Simulation summary

near-interface O vacancy with both H and F added, for a-HfO₂ on a-InGaZnO₄, at a depth of 0.0 Å in amorphous HfO₂ from interface 1 | DFT-HSE06 (remark: one site in one model; includes a wider rearrangement of the stack; not checked against measurements) | ΔE_b (positive if bound) vs. free H and F atoms, charge 0 in both initial and final states: 6.14 eV